Simulation summary

FeSi-type PdAl was studied in AM05, where its volume equals 14.2 Å³ per atom.

Within hybrid DFT (HSE06), rhombohedral LaCuZn2 (R3m, No. 160) is found to have a density of states within about 0.2 eV of the Fermi level of 0.639 states/eV per atom and a mean Fermi velocity of 4.550 10⁵ m/s.